We ran AM05 on BaPbWO6 [P312] and found that its one-third of the trace of the high-frequency dielectric tensor is 4.910 and its polarization-averaged long-wavelength refractive index is 2.216.
When ordered InAs0.75P0.25 [Pm-3m] is calculated with DFT (PBEsol), the mean atomic volume is 22 Å³ per atom.
We ran DFT (PBEsol) on Ni2PtAu9 [C2/m] and found that its polycrystalline longitudinal sound velocity is 3.587 km/s, its polycrystalline shear wave velocity is 1.397 km/s and its θ_D^el is 187.8 K.
When YTaN2O [Pmc2_1] is calculated with r2SCAN+D3(BJ)-ATM (remark: doubtful: it includes the strain energy of another functional's geometry), the formation energy from the elements is -2.2 eV per atom.
When ordered Hf0.25Zr0.75S0.75Se1.25 [P3m1] is calculated with HISS, the calculated VBM–CBM gap is 1.3 eV.
When LaIrSiO [P4/nmm] is calculated with hybrid DFT (HSE06), the formation energy from the elements is -2.0 eV per atom.
When Sr4NiPtCu2P4 [Imm2] is calculated with WC (remark: doubtful), the density of electronic states g(E) within roughly 0.4 eV on either side of the Fermi level is 0.341 states/eV per atom.
We ran SevenNet-0 (machine-learned potential) on CaGa2SiP3N [Cm] and found that its formation energy from the elements is -0.5 eV per atom.
When stannite Cu2ZnSiTe4 [I-42m] (+2.4% equibiaxial strain in (100)) is calculated with DFT (LDA), the mean atomic volume is 26 Å³ per atom.
We ran DFT (PBEsol) on Mn3NiAs [P-4m2] (in the Mn3PtAs lattice) and found that its density of electronic states g(E) within roughly 0.4 eV on either side of the Fermi level is 0.829 states/eV per atom, its highest Γ-point phonon frequency of the simulation cell is 269.9 cm⁻¹ and its largest on-site spin moment is 3.148 μB.
When LaIrH6 [R-3m] is calculated with DFT (PBEsol) (remark: without LO-TO splitting), the highest-frequency Γ mode without LO–TO splitting is 2081 cm⁻¹.
We ran HISS on Cr7Ge [Pm-3] (-0.5% equibiaxial strain in (001)) and found that its mean atomic volume is 11 Å³ per atom.